DFT results

SOGGA11-X predicts that a Sb dopant on a Cu site in delafossite YCuO2 [No. 166] (1 in 7) has a calculated gap between filled and empty levels of 2.963 eV, a net spin moment of the cell of 2 μB and a largest spin moment on one atom of 0.930 μB.
r²SCAN+rVV10 gives a Cl dopant on a S site (site 2 of 8) in ZrTi2SnS8 [No. 156] (1 in 24) a calculated gap between filled and empty levels of 0.000 eV.
rev-vdW-DF2 predicts that a Ge dopant on an Al site in AgAlSe2 [No. 156] (25% Ge) has a calculated gap between filled and empty levels of 0.000 eV.
DFT (LDA) gives a W dopant on an In site in InSb (1 in 16) (remark: doubtful: the moment doesn't fit the electron count, so bands are partly filled on this k-mesh) a calculated gap between filled and empty levels of 0.000 eV.
r²SCANh predicts that CuInSi2O6 [No. 146] has a calculated gap between filled and empty levels of 1.601 eV.
DFT (LDA) gives a neutral Sb vacancy defect in ordered GaAs0.6Sb0.4 [No. 8] (30-atom cell) a calculated gap between filled and empty levels of 0.000 eV.
DFT-HSE06 gives In3NP2 [Cm] a calculated gap between filled and empty levels of 0.142 eV.
MS-PBEl predicts that a Br dopant on a Te site (next to 4 Hg) in ordered Cd0.2Hg0.8Te [No. 82] (6.67% Br) has a calculated gap between filled and empty levels of 0.000 eV.
r²SCAN+rVV10 predicts that a N dopant on a Si site in cubic BaSi2 (1 in 32) has a calculated gap between filled and empty levels of 0.000 eV.
DFT-HSE06 predicts that a Ga dopant on a Hg site in Cu2HgSiSTe3 [No. 8] (1 in 4) has a calculated gap between filled and empty levels of 0.000 eV.
DFT-r2SCAN predicts that Te substituting for Se (next to 3 Cd and 1 Hg) in Cd2Hg2SSe3 [R3m] (1 in 12) has a calculated gap between filled and empty levels of 0.000 eV.
PBEsol+D3(BJ) gives a neutral In vacancy defect (site 2 of 2) in In2GaAl3P6 [No. 156] (36-atom cell) a calculated gap between filled and empty levels of 0.000 eV.
DFT-HSE06 predicts that a Ge dopant on an Al site (site 1 of 4) in Ga4Al4N7P [No. 6] (1 in 8) has a calculated gap between filled and empty levels of 0.000 eV.
optB88-vdW predicts that Rh substituting for Cu (site 2 of 2) in kesterite Cu2ZnSnSe4 [I-4] (1 in 10) has a calculated gap between filled and empty levels of 0.000 eV.
DFT-HSE06 gives Si4CGe3 [No. 25] a calculated gap between filled and empty levels of 0.000 eV.
DFT-HSE06 gives H8CdCuO4Cl4 [No. 2] a calculated gap between filled and empty levels of 3.312 eV and a largest spin moment on one atom of 0.712 μB.
OFR2 predicts that a Ru dopant on a Ge site in ilmenite-type MgGeO3 [No. 148] (12.5% Ru) has a calculated gap between filled and empty levels of 0.439 eV.
DFT-PBEsol predicts that a Ti dopant on an In site in ordered In0.2Al0.8P0.4As0.6 [No. 119] (1 in 5) has a calculated gap between filled and empty levels of 0.158 eV.
DFT-PBEsol gives an I dopant on a Te site (site 2 of 2) in ordered WSSe0.5Te0.5 [No. 156] (1 in 6) a calculated gap between filled and empty levels of 0.000 eV.
DFT-HSE06 gives a P dopant on a Ge site in ordered Si0.5Ge0.25Sn0.25 [No. 164] (1 in 8) a calculated gap between filled and empty levels of 0.000 eV.
PBEsol+D3 gives neutral Cd on the P site in ordered Cs0.5Rb0.5CdP [No. 164] (24-atom cell) a calculated gap between filled and empty levels of 0.000 eV.
PBEsol+D3(BJ) gives a Ga dopant on a Hg site (site 3 of 3) in Cd3Hg3S5Te [No. 156] (1 in 9) a calculated gap between filled and empty levels of 0.000 eV.
DFT-HSE06 predicts that a neutral I vacancy defect (5-fold site) in Li2SnI4 [No. 2] (35-atom cell) has a calculated gap between filled and empty levels of 0.861 eV, a net spin moment of the cell of 1 μB and a largest spin moment on one atom of 0.253 μB.
DFT-PBEsol predicts that a Mo dopant on a Cu site in stannite Cu2HgSnTe4 (1 in 8) has a calculated gap between filled and empty levels of 0.000 eV.